Calculated properties

Q: What does RPBE//rev-vdW-DF2 give for N2O* → N2* + O* on Rh(111) already carrying 3.0 × 10¹⁴ CH2CHCH2/cm² (simulation cell of 1.01 nm² in the surface plane) (remark: no saddle was found on the path; the reactant is unbound in this method, so this means little; the top lies below the separated reactants or products)?
A: The energy of the proposed path's top above the adsorbed reactant is -0.04 eV.

Q: What does LDA give for rock salt GaN with Li on 4.17% of the cation sites and Hf on 8.33% of the cation sites (stress-free, one quasi-random Ga42Hf4Li2N48 cell) (remark: not checked against measurements)?
A: The lattice constant a is 4.224 Å.